Simulation summary

crystal  space group  observed  functional  lattice parameter a [Å]  unit cell dimension c [Å]
Tl6SeI4 (thallium selenoiodide)  P4/mnc, no. 128  a = 9.18, c = 9.68 Å  MS2  9.206  9.726